Simulation summary

α-quartz SiO2(0001) with 9.7 F per nm², etch step (*O)2SiF2 + ClF3(g) → (*O)SiF3 + *OClF2 (ClF3 breaking the Si-O back bond), 1.44 nm² cell by ωB97M-V//r²SCAN+rVV10 (remark: not checked against measurements) → adsorption energy of the reactant in the initial state, negative when bound -0.27 eV
(2×1) Si(100) with H on every dimer atom, one each, etch step (*Si)2SiF2 + H2O(g) → (*Si)SiF2(OH) + *SiH (H2O breaking the Si-Si back bond; once the site has reacted with 1 HF), in-plane supercell area: 1.18 nm2 by rev-vdW-DF2//r²SCAN+rVV10 (remark: not checked against measurements) → adsorption energy of the reactant in the initial state, negative when bound -0.19 eV, reaction energy referenced to the separated reactants -0.73 eV